Calculated properties

monoclinic Ba2TiO4, Ca substituting for Ba (Ca(Ba)) (8-fold site), sublattice concentration 1/8 | r2SCAN+rVV10 | calculated largest gap near E_F: 4.578 eV | calculated HOMO-LUMO energy gap ΔE_HL: 4.578 eV
ScMnCo2C [P2/m], Fe substituting for Co, 1 in 12 | DFT-HSE06 (remark: doubtful: it includes the strain energy of another functional's geometry) | substitution energy E_sub: 0.64 eV
In2S2Se [I4_1md], P substituting for S (P(S)), sublattice concentration 1/16 | DFT-HSE06 | length of lattice vector a: 7.446 Å | unit-cell parameter c: 11.56 Å | average bond length at the dopant site (3 nearest neighbors): 2.533 Å | ΔV_atom/V_atom: 1.025 %
MgCo4Ga3 intermetallic [R-3m], (11-20) face, 4.0 Å thin film | HISS (remark: doubtful: it includes the strain energy of another functional's geometry) | surface energy: 0.28 J/m^2
Ti2Ni2Sn intermetallic [P4_2/mnm] | DFT-HSE06 | calculated band gap: 0.00 eV
Ni3Ge [I4/mmm], (100) surface, 3.6 Å film | HISS (remark: doubtful) | electronic DOS in a window of about ±0.2 eV centered on the Fermi energy: 0.522 states/eV per atom
strontium tin selenide (SrSn2Se3) [P-3m1], As substituting for Se (As(Se)) (next to 6 Sn), sublattice concentration 1/12 | DFT (LDA) | calculated HOMO-LUMO energy gap ΔE_HL: 0.000 eV
β-Co2As2O7 [C2/m] | BLYP | maximum spin magnetic moment on a single atom: 2.532 μB
Mg3Au2In intermetallic [Pmc2_1], neutral In vacancy (V(In)), 24 atoms/cell | DFT-PBEsol | electronic DOS in a window of about ±0.4 eV centered on the Fermi energy: 0.334 states/eV per atom
Cd5S2Se3 [I-4m2], (100) face, 6.3 Å thin film | SCAN+rVV10 | valence band maximum below the vacuum level: 5.89 eV
ZrNiGa [P-62m], (10-10) surface, 11.8 Å film | r2SCAN+SOC | WF: 3.82 eV
Ga2Al4N5As [Cm], C substituting for N (C(N)) (site 2 of 5), sublattice concentration 1/10 | DFT-HSE06 (remark: doubtful: it includes the strain energy of another functional's geometry) | substitution energy E_sub: 2.24 eV
Li2CdSiSeS2Te [P1] | DFT-PBEsol | volume: 23.0 Å³ per atom
Sc3PdNi2 [P4/mmm], (110) surface, 9.0 Å film | PET-OMat-S (machine-learned potential) | surface energy: 1.12 J/m^2
NbAu6Ni intermetallic [P4/mmm] | PET-OMat-S (machine-learned potential) | volume: 17.1 Å³ per atom
NbMoCo4 intermetallic [P-6m2] | PBEsol+DMFT | largest paramagnetic-state d-shell local moment at long times: 0.331 μB | maximum short-time (τ = 0) d-shell moment: 1.795 μB
AuAgIn [P4/nmm] | MACE-MPA-0 (machine-learned potential) | volume: 19.9 Å³ per atom
Cd6STe5 [C222], neutral Cd vacancy (V(Cd)) (next to 4 Te), 24 atoms/cell | vdW-DF2 | calculated HOMO-LUMO energy gap ΔE_HL: 0.000 eV
Ba2Au4Ga3Sn intermetallic [P-4m2], neutral Au vacancy (V(Au)) (site 3 of 3), 30 atoms/cell | DFT-r2SCAN | electronic DOS in a window of about ±0.4 eV centered on the Fermi energy: 0.483 states/eV per atom
Pt3Ni intermetallic [Pmmm], (110) face, 4.4 Å thin film | EV93 | net magnetization: 0.47 μB/atom
sodium strontium vanadium fluoride (NaSrVF6) [P312], neutral native vanadium interstitial, relative to the pure elements, supercell of 27 atoms | r2SCAN+D3(BJ)-ATM | E_form: 0.89 eV
BaAu3In3 intermetallic [Pmmn] | DFT-PBEsol | volume: 23.5 Å³ per atom
MgLa2GeO6 [R-3], Eu substituting for La, 1 in 6 | DFT-r2SCAN | total magnetic moment per cell: 6 μB | maximum spin magnetic moment on a single atom: 6.080 μB
α-RbN3 [I4/mcm] | HSEsol | calculated band gap: 5.53 eV
In5GaN4As2 [P1], Sn substituting for As (Sn(As)) (next to 1 Ga and 3 In), sublattice concentration 1/4 | SG4 | electronic DOS in a window of about ±0.4 eV centered on the Fermi energy: 0.097 states/eV per atom
Al2O3 [Pbcn], Sn substituting for Al, 1 in 16 | DFT (LDA) | total magnetic moment per cell: 0.902 μB | maximum spin magnetic moment on a single atom: 0.336 μB
TiIrAu intermetallic [C2/m] | DFT-PBEsol | lowest zone-center optical phonon frequency (negative if imaginary): 67.83 cm⁻¹
Au5AgGa intermetallic [P4/mmm], neutral Au vacancy (V(Au)) (12-fold site), 28 atoms/cell | r2SCAN-L | electronic DOS in a window of about ±0.4 eV centered on the Fermi energy: 0.308 states/eV per atom
AgF2H [R-3m], (11-20) face, 9.2 Å thin film | revTPSS | valence band maximum below the vacuum level: 5.66 eV
Rb2KTlI4 [P2/m], neutral Li interstitial, 32-atom cell | r2SCAN+D3(BJ) | total magnetic moment per cell: 1 μB | maximum spin magnetic moment on a single atom: 0.224 μB
Ga4P2AsSb [P222_1], Te substituting for As (Te(As)), sublattice concentration 1/4 | MACE-MPA-0 (machine-learned potential) | substitution energy E_sub: 0.15 eV
manganese zirconium germanide (Mn2ZrGe2) [I4/mmm], (100) face, 5.6 Å thin film | r2SCAN+rVV10 (remark: doubtful) | electronic DOS in a window of about ±0.2 eV centered on the Fermi energy: 0.612 states/eV per atom